Computed values

PBEsol gives trigonal GeSi2 [P-3m1, no. 164] (-1.2% biaxial epitaxial strain on (0001), i.e. {111} referred to the cubic parent cell) a lattice parameter a of 3.854 Å and a c-axis lattice parameter of 9.580 Å.